compound & space group & case & theory & remark & result \\
\hline
PdNi$_3$Si$_2$ & P-6m2, hexagonal & lattice fixed to that of CoNi$_3$Si$_2$ & r2SCAN & - & ⟨d$_{NN}$⟩ 2.275 angstrom; average of the 11 shortest interatomic distances from the Pd site 2.457 angstrom \\
Cu$_5$Si & P-62m, hexagonal & - & HSE06 & doubtful: it includes the strain energy of another functional's geometry & E$_f$ -0.04 eV per atom \\